Simulation summary

Compound & Symmetry & System & Theory & Remark & Result \\
\hline
α-quartz SiO2 & P3221 & Ga on Si's site next to Ge on Si's site, charge 0, spin 1/2, about C1 symmetry, nucleus: Si with 4 O at 1.60 to 1.62 Å, 3.97 Å from the atom with the most spin & HSE06 hybrid DFT & HSE06, which gave the structure, may spread the hole too far & integrated spin magnetization in the atom's Voronoi volume 0.000 electrons; atomic d spin population ρd (PAW sphere) 0.001 electrons \\
hexagonal Ti₅Si₃ (pentatitanium trisilicide) & P6₃/mcm & Bᵢ migration & RPBE on rescaled r2SCAN geometries & not checked against measurements & classical energy barrier to three-dimensional migration (no ZPE) 3.07 eV; 3D diffusion barrier with r2SCAN zero-point correction 3.04 eV \\
rhombohedral Pb₂ZrTiO₆ (PZT 50/50) & R3m & Fe(Pb) center, Wyckoff site 3a, coordination number 9 with O ligands, mean distance 2.77 Å, each chemical potential equal to the energy per atom of the pure element & HSE06 hybrid DFT & a lower state may be missing; a hybrid suits this metal reservoir poorly; not checked against measurements & defect formation energy E^f for a mid-gap Fermi level -0.21 eV; q minimizing the formation energy E_f(q) at EF = Eg/2 above the VBM 0.00 e; ΔEf(q = +3) with the Fermi energy at the VBM -2.71 eV; ΔEf(q = +2) with the Fermi energy at the VBM -2.56 eV; ΔEf(q = +1) with the Fermi energy at the VBM -1.91 eV; ΔEf(q = 0) with the Fermi energy at the VBM -0.21 eV \\
the aqueous oxidation of the Si-Ge bond of Si(GeH3)2(OH)-GeH3 (a cluster model of SiGe) by H2O2 with F⁻ & - & 3 further explicit waters, etchant at 1 mol/L, its parts already together, multistep oxidation & LC-ωPBE-D3(BJ)/SMD//B3LYP-D4 & this method missed its lab check & Gibbs free energy of association of the separated reactants into the reactant complex at 25 °C 5.6 kJ/mol; relative Gibbs energy of TS1 (Si-O bond forming and H transfer, 25 °C, separated reactants taken as zero) 68.2 kJ/mol; free energy of the adduct intermediate relative to the isolated reactants at 25 °C 61.8 kJ/mol; free energy of the second transition state (formation of the Ge-O bond, cleavage of the Si-Ge and O-O bonds and hydrogen transfer) with respect to the isolated reactants at 25 °C 105.6 kJ/mol; Gibbs free energy of the product complex relative to the separated reactants at 25 °C -426.6 kJ/mol \\
amorphous oxide with a metal composition of In:Ga:Zn = 1:2:1 & - & O atom (bonded to 2 Ga and 1 Zn; 3.19 Å from the defect) at an O vacancy (charge +2; the missing O was bonded to 1 In, 1 Ga and 1 Zn; nearest metals Zn at 2.5 Å, In at 2.8 Å, Ga at 2.9 Å, Ga at 3.2 Å and Zn at 3.3 Å) & HSE06 on r2SCAN geometries & such values missed their lab check; a learned potential made the glass & C_Q (e²qQ/h) of ¹⁷O 3.91 MHz \\
amorphous In-Ga-Zn oxide (In:Ga:Zn = 3:1:1) & - & Zn atom (bonded to 3 O; to 4 O without the defect; 3.52 Å from the defect) at an O vacancy (charge +2; the missing O was bonded to 2 In and 1 Ga; nearest metals Ga at 1.8 Å, In at 2.0 Å, In at 2.5 Å, In at 3.4 Å and Zn at 3.5 Å) & HSE06 on r2SCAN geometries & such values missed their lab check; a learned potential made the glass; includes a lasting rearrangement of the glass & ⁶⁷Zn NMR quadrupolar coupling parameter C_Q 47.6 MHz \\
fluorinated r-GeO₂(110) with 5.6 terminal F and 5.6 μ-F per nm² & - & etch step *GeF + *O + HF(g) + HF(g) → *GeF-F + *O-H + HF(g) (HF splitting its H-F bond over GeF and O, with a second HF as the proton's relay), lateral cell size: 1.07 nm² & r2SCAN+rVV10 & sensitive to the slab's thickness & highest occupied level of the slab relative to the vacuum level before reaction -9.76 eV; energy of the lowest unoccupied state of the initial slab, referenced to vacuum -7.01 eV \\
gas-phase dissociative electron attachment e⁻ + ScH(NMe2)2 → ScH(NMe2)⁻ + NMe2 & - & - & ωB97M-V//ωB97X-D3(BJ) & not checked against measurements & 0 K thermochemical limit for the reaction 3.23 eV \\
the reaction Si3H8* + Cl* → SiH3SiH2SiH2* + HCl* on Si-terminated tetragonal WSi2(112) precovered with 8.0 Cl per nm² & - & 1.24 nm² cell & optB88-vdW//rev-vdW-DF2 & the same calculation in rev-vdW-DF2 missed its lab check on clean surfaces' barriers; the surface itself rearranges; the layer rearranges into a lower form than its reference; the layer has a lower arrangement that the search missed; the barrier may be too high, as the path starts above the reactants' lowest state; the layer rearranges into a higher form than its reference, and a lower one may exist; may include a further rebuilding of the surface & reaction barrier referenced to the separately adsorbed reactants 2.12 eV; reverse barrier referenced to the products adsorbed separately 1.10 eV \\
Al2SbAs & P-4m2 & Bi on Al's site, an ordered alloy, in the growth that favours it most, with chemical potentials relative to the elements of 0 eV for Bi and -0.45 eV for Al & r2SCAN+rVV10 with HSE06 band edges & not checked against measurements & ΔEf(q = +2) with the Fermi energy at the VBM 0.81 eV; ΔEf(q = +1) with the Fermi energy at the VBM 0.94 eV; ΔEf(q = 0) with the Fermi energy at the VBM 1.54 eV; defect formation energy E^f for a mid-gap Fermi level 1.54 eV \\
silicon-I & - & Fᵢ-Se(Si) pair, charge 0, spin 1/2, about Cs symmetry, nucleus: Si with 3 Si at 2.34 Å and 1 Se at 2.41 Å, 4.15 Å from the atom with the most spin & r2SCAN on HSE06 geometries & probably depends on the cell's size; sensitive to the k-mesh; the isotropic part lacks core polarization & A_iso(²⁹Si) -9.87 MHz; ²⁹Si dipolar hyperfine coupling T (A∥ = a_iso + 2T) -6.94 MHz \\
cyclo[C(CH)CCCHCH] adsorbed on Al-terminated D0₂₃-ZrAl₃(110) & - & - & rev-vdW-DF2 & - & shortest interfacial C–Al bond, adsorbate C to surface Al 2.00 Å; shortest interfacial C–Zr bond, adsorbate C to surface Zr 2.30 Å; length of the longest C-H bond within the adsorbed species 1.10 Å; r_max(C–C), adsorbate-internal bonds 1.53 Å \\
Co & P63/mmc & in shear on (0001) along [2-1-10], other stresses relaxed & r2SCAN meta-GGA & the same calculation in PBEsol missed its lab check; this functional wrongly puts hcp cobalt above fcc, which may make its peak early; in PBEsol an instability sets in before the peak & theoretical shear strength at the first true-stress peak 6.20 GPa \\
Si_Zn-doped Zn₂SnO₄ (P₄₁₂₂) at 12.5% site fraction, 3.1×10²¹ Si/cm³ & - & periodic neutral impurity centers of point group 1, first coordination shell of 4 O, pristine r2SCAN lattice vectors, non-SOC calculation & r2SCAN meta-GGA & not checked against measurements; the host is distorted throughout the cell & doping-induced shift of the lowest VBM-derived level -0.487 eV; spectral weight w of the lowest-lying state split from the VB edge 12 %; doping-induced shift of the second-lowest VBM-derived level 0.004 eV; VBM spectral weight (second split component from the bottom) 17 %; change on doping of the energy of the third-lowest level split off the valence band edge 0.131 eV; percentage spectral weight of the third-lowest split VBM level 29 % \\
hydroxylated (001) surface of anatase TiO₂ with 4.7 terminal OH groups per nm² & - & C atom (bonded to 3 H and S) of intact adsorbed MeSH, adsorbed at an areal density of 0.78/nm² & r2SCAN ΔSCF on r2SCAN+rVV10 geometries & not checked against measurements; the real surface's full reconstruction is left out & core-level C 1s binding-energy shift (relative to C bonded to 3 H and S in gaseous MeSH) -0.79 eV; initial-state part of the C 1s shift (relative to C bonded to 3 H and S in gaseous MeSH) 0.68 eV; final-state (screening) part of the C 1s shift (relative to C bonded to 3 H and S in gaseous MeSH) -1.47 eV \\
amorphous oxide with a metal composition of In:Ga:Zn = 5:1:6 & - & Zn atom (bonded to 4 O; 3.86 Å from the defect) at an O vacancy (charge +2; the missing O was bonded to 2 In and 2 Zn; nearest metals Zn at 2.2 Å, In at 2.2 Å, Zn at 2.6 Å, In at 2.6 Å and Ga at 3.3 Å) & r2SCAN meta-GGA & such values missed their lab check; a learned potential made the glass & ⁶⁷Zn NMR quadrupolar coupling parameter C_Q 15.4 MHz; EFG tensor asymmetry 0.78 \\